First-principles data

With r2SCAN+rVV10, we obtain for rubidium tin bromide (RbSnBr₃) (space group No. 33) a formation energy of -1.31 eV per atom.